DFT results

DFT-HSE06 run on ordered MgNi5As1.5P0.5 (C2, no. 5), (010) plane strained biaxially by +3%, remaining dimensions unchanged finished: computed band gap = 0.00 eV
DFT-PBEsol run on Ni2Co3 (I4/mmm) finished: mass per unit volume = 9.424 g/cc, avg. NN distance r_NN = 2.443 Å, length of lattice vector a = 2.446 Å, lattice parameter c = 17.33 Å, average of the 12 shortest interatomic distances from the Ni site = 2.453 Å
DFT-HSE06 run on ordered ZrPtSn0.25Ge0.25Si0.5 (Pm, no. 6), ε_[001] = -1.2%, uniaxial (remark: doubtful) finished: electron effective mass = 0.92 m_e
AM05 run on Sc5RuPd4 (P4/mmm, no. 123) finished: mean density of states in a window of roughly ±0.2 eV centred on E_F = 0.528 states/eV per atom
DFT-PBEsol run on KBaP (F-43m, no. 216) (remark: without LO-TO splitting) finished: ω_max(Γ) = 178 cm^-1
MACE-MPA-0 (machine-learned potential) run on In2Al4As5Bi (P3m1, no. 156), under biaxial strain of -0.75% in the (0001) plane finished: strain-induced change in total energy = 1.081 meV/atom, average in-plane normal stress (+ tensile, − compressive) = -0.876 GPa
DFT-HSE06 run on Li5NBr2 (Immm, no. 71), (001) plane strained biaxially by +3%, remaining dimensions unchanged finished: avg. NN distance r_NN = 2.138 Å, minimum first-shell coordination distance d_min of Li = 1.918 Å, d_max from Li to its first coordination shell = 2.000 Å
DFT-PBEsol run on Mo2B (I4/mcm, no. 140), lattice parameters set to Mn2B values finished: mean density of states in a window of roughly ±0.2 eV centred on E_F = 0.479 states/eV per atom
rev-vdW-DF2 run on Hf4ZrSe8Te2 (P3m1) finished: volume per atom = 26.0 Å³ per atom
DFT (LDA) run on beta-oxygen (O), under biaxial strain of -1% in the (0001) plane finished: computed band gap = 1.09 eV
MACE-MPA-0 (machine-learned potential) run on cubic ZrO2 finished: G_Hill = 81.94 GPa, VRH Young's modulus = 219.8 GPa, ν_H = 0.342, v_L (polycrystal) = 7.554 km s⁻¹, transverse sound velocity v_t of the polycrystalline aggregate = 3.707 km s⁻¹, Debye temperature from elastic constants = 550.0 K; vs measured: Young's modulus 210 GPa (cubic), Poisson's ratio 0.31 (cubic, 298 K); ZrO2 (monoclinic, P21/c): shear modulus 96.5 GPa; ZrO2 (phase not stated): longitudinal speed of sound 7020 m/s, or 7.02 km/s (ceramic, sample density 5.70 g/cm3), transverse speed of sound 3660 m/s (ceramic, sample density 5.70 g/cm3)
HSE06+BSE run on LiScTi2O6 (R3, no. 146) finished: exciton binding energy (lowest direct state) = 0.656 eV, E_X (lowest bright state) = 4.449 eV, refractive index at 589 nm including excitonic effects = 2.398
DFT-HSE06 run on Li8Pb (I4/mmm) finished: mean density of states in a window of roughly ±0.2 eV centred on E_F = 0.298 states/eV per atom
HSE12s run on TaS2 (P-6m2) finished: computed band gap = 0.00 eV
MACE-MPA-0 (machine-learned potential) run on HfTa3SiC2 (Cmcm, no. 63) finished: G_Hill = 103.3 GPa, VRH Young's modulus = 273.5 GPa, ν_H = 0.324, v_L (polycrystal) = 5.484 km s⁻¹, transverse sound velocity v_t of the polycrystalline aggregate = 2.801 km s⁻¹, Debye temperature from elastic constants = 388.2 K
mBJ run on Na5H4F (R-3m, no. 166), under biaxial strain of +1% in the (0001) plane finished: electron effective mass = 0.66 m_e